r²SCAN run on Sr2IrIn6 (P-3m1) finished: ħω_p (intraband, unscreened) = 3.52 eV, lowest plasmon energy ħω_pl = 11.52 eV, −ε′/ε″ (633 nm) = 0.62, solar absorptivity of the opaque material = 34 %, luminous transmittance T_lum for a 10 nm thin film = 28 %, spectral extent of optical hyperbolicity = 0.00 eV